Computed values

| formula | symmetry | theory | result |
|---|---|---|---|
| VS3 | P21/m | DFT-HSE06 | theoretical smallest direct gap 1.84 eV |
| HgSi2O4 | R-3m | DFT-HSE06 | theoretical smallest direct gap 3.48 eV; theoretical band gap with SOC 2.80 eV; crystallographic density D_x 3.34 g/cc; E_hull (compound itself excluded from the hull) 40 meV atom⁻¹ |